Calculated properties

At the transition-state theory on rev-vdW-DF2//r2SCAN+rVV10 level, the reaction HfCl4 → HfCl3* + Cl* at a full inhibitor layer of butanethiol (bound by BuSH → C4H9S* + ½ H2; 5.7 per nm²), less one molecule per cell, on ruthenium (0001) surface with an ordered (2×2) oxygen adlayer in hcp hollows at 1/4 monolayer coverage (surface cell area 1.76 nm², p = 10 Pa) (remark: not checked against measurements; from a constrained structure, not a true saddle; the inhibitors move aside, over an unknown barrier; the reference layer relaxed to a lower form; the top may be a constrained point on the way into the layer; with estimated vibrations) shows an Arrhenius activation energy of the reaction from the adsorbed state at 250 °C of 0.92 eV, a decadic logarithm of the rate coefficient in s⁻¹ for reaction out of the adsorbed state at 250 °C of 3.2, a common logarithm of the rate coefficient for the reverse process (per second) at 250 °C of 4.1 and a log10 of the forward rate per site in s⁻¹ at 250 °C, ignoring the reverse reaction of -7.0.
According to r2SCAN+rVV10, the reaction O-H* + Y(MeCp)3 → O-Y(MeCp)2* + MeCpH (Y(MeCp)3 = tris(methylcyclopentadienyl)yttrium) at a full inhibitor layer of (dimethylamino)trimethylsilane (bound by SiMe3(NMe2) + H* → SiC3H9* + C2H7N; 2.5 per nm²), less one molecule per cell, on amorphous HfO2 with 6.7 OH per nm² (1.19 nm² cell) (remark: one patch of a glass that a learned potential made) has a reacting H–C bond distance at the saddle point of 1.35 Å, a reacting Y–O bond distance at the saddle point of 2.34 Å, a reacting O–H bond distance at the saddle point of 1.33 Å, a d(Y–C)_TS, shortest of 5 reacting pairs of 2.69 Å and a longest of the 5 reacting Y–C distances at the transition state of 4.03 Å.
According to RPBE//r2SCAN+rVV10, the reaction C4H10N* + H2O → BuNH2 + OH* at a full inhibitor layer of butylamine (bound by BuNH2 → C4H10N* + ½ H2; 6.1 per nm²) on pristine W(110) (simulation cell cross-section 1.48 nm²) (remark: r2SCAN+rVV10 missed its lab check on layers' densities and losses) has an activation energy E_a referenced to the adsorbed state of 1.22 eV, a ΔE_TS (vs. separated reactants) of 1.22 eV and an overall reaction energy, separated reactants to separated products of -1.36 eV.
At the transition-state theory on r2SCAN+rVV10 level, the reaction RuCpEt(CO)2 → Ru(C5H5)Et(CO)* + CO* (RuCpEt(CO)2 = dicarbonyl(cyclopentadienyl)(ethyl)ruthenium) at a full inhibitor layer of acetylacetone (enol) (bound by Hacac → C5H7O2* + ½ H2; 3.4 per nm²) on clean TiN (100) facet (surface cell area 1.78 nm², p = 10 Pa) (remark: not checked against measurements; from a constrained structure, not a true saddle; with estimated vibrations) shows a log10 of the reaction probability per surface collision at 250 °C of -39.8.
According to transition-state theory on optB88-vdW//r2SCAN+rVV10, the reaction O-H* + Ru(tmm)(CO)3 → O-Ru(CO)3(tmm·H)* (Ru(tmm)(CO)3 = tricarbonyl(trimethylenemethane)ruthenium) at a full inhibitor layer of phenylphosphonic acid (bound by PhPO3H2 + OH* → PC6H6O3* + H2O; 3.4 per nm²), less one molecule per cell, on a-SiO2 with a surface OH coverage of 4.1 per nm² (surface cell area 1.45 nm², p = 10 Pa) (remark: not checked against measurements; one patch of a glass that a learned potential made; the product can fall back, so it assumes a further step that takes 1 s; the slab has a lower form; with estimated vibrations) has a log10 of the site-normalised net rate (s⁻¹) at 150 °C, parallel reactions not considered of -13.5, a log10 of the site-normalised net rate (s⁻¹) at 250 °C, parallel reactions not considered of -13.7 and a log10 of the site-normalised net rate (s⁻¹) at 350 °C, parallel reactions not considered of -13.8.